Task: estimate the transition-state theory on PBE0-D3(BJ) result for the gas-phase reaction La(iPrCp)3 + NH3 → La(iPrCp)2(NH2) + iPrCpH (remark: not checked against measurements; the saddle lies below the separated products; the barrier from the reactants' complex may be much higher).
Answer: decadic logarithm of the rate per molecule (s⁻¹) at T = 200 °C with 100 Pa of the co-reactant -7.2, decadic logarithm of the rate per molecule (s⁻¹) at T = 300 °C with 100 Pa of the co-reactant -5.5 and decadic logarithm of the rate per molecule (s⁻¹) at T = 400 °C with 100 Pa of the co-reactant -4.3

Q: What does ωB97M-V/SMD//B3LYP-D4 with no outer waters give for aqueous-phase [Ru(NH2OH)(OH)(H2O)4]+ (octahedral, singlet, ligand bound by 1 amine N, protonated at O on N; ligand, in any protonation state: hydroxylamine)?
A: The intrinsic atomic orbital (IAO) charge of the Ru atom is 0.86 e, the IAO charge on the NH2OH ligand is 0.11 e, the average IAO charge per water ligand is 0.15 e, the net IAO charge on coordinated hydroxide is -0.59 e and the charge of the most positive hydrogen atom in the intrinsic atomic orbital basis is 0.434 e.

Task: estimate the r2SCAN+rVV10 result for the reaction Si-O + HF → Si-F + H-O of one molecule with one Si-O bond in amorphous Si30B8O72 (borosilicate glass, 4 B : 15 Si) (at one 1.63 Å bond picked for a low product, with the attacked Si bonded to 4 O, and the leaving O to 1 B and 1 Si at an angle of 137° to the bond, in the product) (remark: the glass is a bond-switching model).
Answer: distance between the attacked Si and the leaving O 2.89 Å, Si(attacked)–F(molecule) distance 1.60 Å, distance d(F–H) between the molecule's F and the H being transferred 2.07 Å and interatomic distance between the departing O and the migrating H 0.97 Å

Task: estimate the r2SCAN+rVV10 result for the reaction [C4H8O]H* + Ru(EtCp)2 → [C4H8O]Ru(EtCp)* + EtCpH (Ru(EtCp)2 = bis(ethylcyclopentadienyl)ruthenium) at a full inhibitor layer of butanal (bound by butanal + H* → C4H9O*; 3.0 per nm²) on hydroxylated monoclinic ZrO2(-111), with 4.5 bridging OH per nm² (1.33 nm² cell) (remark: not checked against measurements; the separated products may be too high).
Answer: reaction energy from the separated reactants to the separated products 1.39 eV

Q: What does rev-vdW-DF2 give for the CH3O* adlayer on ε-TaN(10-11) (N termination) (simulation cell of 1.12 nm² in the surface plane)?
A: The WF at 0.9 per nm² is 3.89 eV, the average QTAIM (Bader) charge per adsorbate at 0.9 nm⁻² is -0.64 e, the WF at 1.8 per nm² is 3.69 eV, the average QTAIM (Bader) charge per adsorbate at 1.8 nm⁻² is -0.59 e, the WF at 3.6 per nm² is 3.20 eV and the average QTAIM (Bader) charge per adsorbate at 3.6 nm⁻² is -0.61 e.

Task: estimate the ωB97M-V/SMD//B3LYP-D4 result for the cleavage of the Si–O bond by aqueous HF2⁻ in the Si(OSiH3)2(OH)-OH cluster model of SiO2 (plus 3 explicit H2O, etchant conc. 1 M, proceeding associatively) (remark: this method missed its lab check).
Answer: Gibbs energy of activation at 25 °C taken as the largest increase from the reactants or any preceding minimum 49.2 kJ mol⁻¹, base-10 logarithm of the per-bond Eyring rate in s⁻¹ at 25 °C and an etchant concentration of 1 mol L⁻¹ 4.2 and log10 of the dilute-limit bimolecular TST rate constant per bond in M⁻¹ s⁻¹ at 25 °C 4.2

Task: estimate the binary-encounter-Bethe (BEB) theory on Hartree-Fock orbitals with an ωB97M-V threshold result for gaseous C2F5CH=CH2 (name: 3,3,4,4,4-pentafluoro-1-butene).
Answer: maximum of the total ionization cross section σ_ion(E) for electron collisions 11.2 Å²

Q: What does DD-RSH-CAM give for Mo on Zr's site in Pb2ZrTiO6 in R3m?
A: The ZPL position for hole capture by a center of charge +1 is 2.36 eV, the relaxation energy for hole capture in charge state +1 is 1.30 eV, the mean phonon energy of the q → q + 1 hole-capture transition with q = +1 is 71 meV, the classical barrier for nonradiative hole capture in charge state +1 is 0.22 eV, the peak emission energy E_em for hole capture at charge +1 (if radiative) is 1.06 eV and the emission linewidth at 300 K for hole capture by the +1 charge state is 0.76 eV.

Task: estimate the LDA result for zincblende GaN with 4.17% Lu cation substitution (no applied stress, one SQS realization with cell contents Ga46Lu2N48) (remark: not checked against measurements).
Answer: total energy relative to the wurtzite structure 15.4 meV per formula unit

Task: estimate the r2SCAN result for an O atom (bonded to 1 In, 1 Ga and 2 Zn; 3.42 Å from the defect) at an O vacancy (charge +2; the missing O was bonded to 1 In and 3 Zn; nearest metals Zn at 2.0 Å, Zn at 2.0 Å, Zn at 2.3 Å, In at 2.4 Å and In at 3.3 Å) in amorphous In-Ga-Zn oxide (In:Ga:Zn = 1:1:2) (remark: not checked against measurements; a learned potential made the glass; includes a lasting rearrangement of the glass; without the cell's charged background, about 0.2 eV higher per unit of positive charge; with the core hole its sign may differ).
Answer: initial-state O 1s core-level binding energy shift relative to the O average in the defect-free film 0.50 eV and initial-state O 1s core-level binding energy shift relative to the same atom in the defect-free structure 0.42 eV

Q: What does PBEsol give for Re segregant at the Σ3 (112)[1-10] STGB in bcc W (one solute per 0.74 nm² of boundary area) (remark: the same calculation in r2SCAN missed its lab check)?
A: The min E_seg vs. substitutional solute in bulk W (E_seg < 0: segregation favored) is -0.25 eV.

Q: What does PBEsol give for wurtzite Al0.83Sc0.17N with Lu on 12.5% of the cation sites (stress-free, one quasi-random Al34Sc8Lu6N48 cell, single domain) (remark: not checked against measurements)?
A: The elastic constant C11 is 289 GPa, the elastic constant C12 is 146 GPa, the elastic constant C13 is 128 GPa, the elastic constant C33 is 207 GPa and the elastic constant C44 is 94 GPa.

Task: estimate the harmonic transition-state theory on r2SCAN+rVV10//rev-vdW-DF2 result for the reaction Al(CH2CHCH2)(CH3)* → Al(CH3)* + CH2CHCH2* on Al/Co-terminated CoAl(110) (remark: the same calculation in rev-vdW-DF2 missed its lab check on barriers; the slab's lower magnetic state isn't used).
Answer: log10(k_f/s⁻¹) at 200 °C 10.6, log10(k_f/s⁻¹) at 300 °C 11.1, log10(k_f/s⁻¹) at 400 °C 11.4 and log10 of the backward rate constant in site⁻¹ s⁻¹ at 300 °C and unit coverages 8.3

Task: estimate the LAK + Landauer transport result for a symmetric [1-10] tilt grain boundary on the (112) plane of C11b MoSi2 containing Ta in place of Mo (solute coverage of 4.89 nm⁻²) (remark: the same calculation in r2SCAN missed its lab check on pure metals' clean boundaries; may not be converged; sensitive to the cell, as the crystal has few channels).
Answer: solute-induced increase in specific grain boundary resistance 38.4 fΩ m², area-normalized resistance 54.8 fΩ m², mean reflection coefficient for electrons 86.4 % and Landauer conductance per unit area 0.01578 ×10¹⁵ S/m²

Task: estimate the PBEsol on r2SCAN+rVV10 geometries result for Sr-site-substituted SrTiO3 in the perovskite structure (1 Ba per 4 f.u.) (biaxially strained (001) film, ε = -1%, space group P4mm, pseudo-cubic frame with a ≤ b) (remark: not checked against measurements; for one orientation of the dopants).
Answer: average Born effective charge of Ba along the a axis 2.75 e, bb component of the Born effective charge tensor averaged over Ba sites 2.75 e, average Born effective charge of Ba along the c axis 2.78 e, average Born effective charge of Sr along the a axis 2.56 e, bb component of the Born effective charge tensor averaged over Sr sites 2.56 e and average Born effective charge of Sr along the c axis 2.60 e

Task: estimate the DD-PBE0 on HSE06 geometries result for N on O's site next to a vacancy of O in monoclinic HfO2 in P21/c (charge 0, spin 1/2, on the O site with 4 Hf at a mean 2.20 Å and the O site with 3 Hf at a mean 2.08 Å, about C1 symmetry, nucleus: N with 4 Hf at 2.08 to 2.20 Å, part of the defect, 4.38 Å from the atom with the most spin) (remark: the sign means little, as η is near 1).
Answer: e²Qq/h (¹⁴N) 0.70 MHz

Task: estimate the PBEsol result for wz-AlN:Zn,Ta with 25% Zn and 12.5% Ta as percentages of all cation sites (unstressed single-domain crystal, disorder represented by a single Al30Zn12Ta6N48 quasirandom cell) (remark: the same calculation in r2SCAN+rVV10 missed its lab check).
Answer: piezoelectric charge coefficient (d33) 10.3 pm/V, piezoelectric charge coefficient (d31) -3.9 pm/V, piezoelectric charge coefficient (d15) -3.4 pm/V and film piezoelectric modulus d33,f under substrate clamping, along c 7.02 pm/V

Q: What does rev-vdW-DF2//r2SCAN+rVV10 give for the reaction pyrrole → C4H4N* + H* (by C-H scission) on pristine Mo(110) (lateral cell area: 1.12 nm²) (remark: not checked against measurements)?
A: The reaction energy to the adsorbed products, relative to the separated reactants is -2.44 eV.

Q: What does ωB97M-V//ωB97X-D3(BJ) give for the gas-phase dissociative ionization e⁻ + P(OMe)2 → P(OMe) + OCH3⁺ (rearranged) + 2 e⁻ (remark: not checked against measurements)?
A: The thermochemical threshold at 0 K is 10.80 eV.

Q: What does RPBE//rev-vdW-DF2 give for nickelphosphide (Ni3P) (remark: not checked against measurements)?
A: The ΔE_f (from solid Ni and black phosphorus) is -0.43 eV/atom.

Q: What does r2SCAN give for Ga-site Li in β-Ga2O3 (4-coordinate Ga site, mean Ga–O bond length 1.84 Å, spin-only moments 3 μB (charge +1) and 2 μB (charge 0), charge 0 in a higher-lying local minimum) (remark: the spin is unsure; from an extrapolated curve; such values missed their lab check)?
A: The structural relaxation energy of the q = +1 state from the atomic positions of the q = 0 state is 0.68 eV and the Huang–Rhys S of the final charge state +1 after a vertical transition at the geometry of charge state 0 is 15.

Task: estimate the binary-encounter-Bethe (BEB) theory on Hartree-Fock orbitals with an ωB97M-V threshold result for gaseous SiH2F2 (name: difluorosilane).
Answer: maximum of the total ionization cross section σ_ion(E) for electron collisions 4.92 Å²

Q: What does PBEsol ΔSCF on r2SCAN+rVV10 geometries give for a Cl atom (bonded to Al, and to Ir of the surface) of intact adsorbed AlMeCl2 on bare Ir(111) surface (adsorbed at a surface density of 0.98 × 10¹⁴ per cm²) (remark: its lab check passed, but had no case like this)?
A: The Cl 2p3/2 binding energy (referenced to the Fermi level, calibrated to one measured line) is 198.57 eV.

Q: What does harmonic transition-state theory on rev-vdW-DF2 give for CH3C(O)CHC(CH2)O* + O* → CH2C(O)CHC(CH2)O* + OH* on Co(0001) (remark: this method missed its lab check on barriers; the barrier may be too low, as DFT didn't follow the whole path)?
A: The log10 of the forward rate constant in s⁻¹ at 200 °C, per site at unit coverages is 2.9, the log10 of the forward rate constant in s⁻¹ at 300 °C, per site at unit coverages is 4.6, the log10 of the forward rate constant in s⁻¹ at 400 °C, per site at unit coverages is 5.8 and the log10 of the backward rate constant in site⁻¹ s⁻¹ at 300 °C and unit coverages is 6.1.

Q: What does r2SCAN on HSE06 geometries give for a Fe interstitial in diamond cubic Si in Fd-3m (charge 0, spin 1, about Td symmetry, nucleus: Fe with 10 Si at 2.39 to 2.74 Å, part of the defect and with the most spin)?
A: The net spin within the atom's Voronoi cell is 2.107 electrons.

Task: estimate the B2GP-PLYP-D3(BJ)//ωB97X-D3(BJ) result for the gas-phase dissociation Fe(C4H6)(CO)3 → Fe(CO)3 + 1,3-C4H6 (ligand: butadiene) (remark: not checked against measurements; the double hybrid and the other functionals disagree; spin-contaminated).
Answer: bond dissociation energy at 0 K 3.58 eV

Q: What does r2SCAN give for the MnP-type NiSi(010) / 3.5 F atoms per nm² / MnP-type NiSi(010) junction (listed from the bottom up, close-packed rows parallel) (remark: an idealized interface)?
A: The net Bader charge per unit area of the F is -3.3 e/nm².

Q: What does scalar-relativistic Hartree-Fock give for the nickel–selenium neutral-atom pair in isolation (lowest potential curve found, separated-atom asymptote set to zero) (remark: not checked against measurements)?
A: The interaction energy ΔE_int at 0.6 Å is 841.6 eV, the interaction energy ΔE_int at 0.7 Å is 486.9 eV, the interaction energy ΔE_int at 0.8 Å is 289.2 eV, the interaction energy ΔE_int at 0.9 Å is 170.2 eV, the interaction energy ΔE_int at 1 Å is 101.8 eV and the interaction energy ΔE_int at 1.1 Å is 63.30 eV.

Q: What does HSE06 (relaxed in HSE06) + transition-state theory with r2SCAN prefactors give for H at an interstitial site in low-density amorphous InGaZnO4, ρ = 5.24 g cm⁻³ (sample #4, 168 atoms) (remark: a learned potential made the glass; the activation energy is too high, to judge by measurements)?
A: The trap-limited defect diffusivity at 100 °C as log10(D in cm²/s), E_F at the CBM, trapping in charge state -1 is -19.1, the trap-limited defect diffusivity at 200 °C as log10(D in cm²/s), E_F at the CBM, trapping in charge state -1 is -15.6, the trap-limited defect diffusivity at 300 °C as log10(D in cm²/s), E_F at the CBM, trapping in charge state -1 is -13.3 and the trap-limited defect diffusivity at 400 °C as log10(D in cm²/s), E_F at the CBM, trapping in charge state -1 is -11.7.

Q: What does r2SCAN give for F at the coincidence interface of Rh(111) with Ta-terminated WC-type TaN(0001) (substituting for Rh 1.3 Å from the interface plane, one solute atom per 1.00 nm², matched at 16:13 surface cells, rotated by 13.9°, TaN strained by 1.5% and 1.5%) (remark: not checked against measurements; an idealized interface, with no sites tried inside the TaN)?
A: The segregation energy relative to a substitutional site in bulk Rh (negative = favorable segregation) is -1.57 eV.

Q: What does r2SCAN+rVV10 give for the reaction Si-O + H2O → Si-OH + H-O of one molecule with one Si-O bond in a-Si4O5N2 (for the bond with the lowest-lying transition state identified) (remark: barely checked against measurements; a learned potential made the glass; probably about 0.2 eV too low, to judge by coupled cluster on molecules)?
A: The energy barrier relative to the most stable pre-reaction complex at the bond is 0.26 eV.

Task: estimate the transition-state theory on optB88-vdW//r2SCAN+rVV10 result for Hf(NO3)4 adsorbed on a full inhibitor layer of bis(dimethylamino)dimethylsilane (bound by SiMe2(NMe2)2 → SiC6H17N2* + ½ H2; 1.9 per nm²) on bare Ru(0001) (1.57 nm² cell, gas at 10 Pa) (remark: not checked against measurements; the inhibitors move aside, over an unknown barrier; with estimated vibrations).
Answer: log10 of the fractional coverage of physisorbed or chemisorbed intact molecules in equilibrium with the gas at 250 °C, not counting reactions 0.0